{"compound": "Ag at the (11-21)[1-100] symmetric tilt grain boundary in hcp Ru", "system": "one solute atom per 0.84 nm²", "method": "DFT (PBEsol)", "remark": "the same calculation in r2SCAN missed its lab check", "minimum segregation energy over all sites, relative to a substitutional site in bulk Ru (negative if bound) [eV]": -0.47}